First-principles data

formula	case	method	remark	transition level above valence band of monolayer WS2 (+2/+1) [eV]
an O vacancy near the interface of amorphous HfO2 on monolayer WS2	3.0 Å into the amorphous HfO2 from interface 2, at a site bonded to 4 Hf	r2SCAN+rVV10	one site in one model; one charge is only metastable; a nearby site is lower; a lower state of another sort isn't counted; a lower structure may be missing; the same calculation in HSE06 missed its lab check	1.86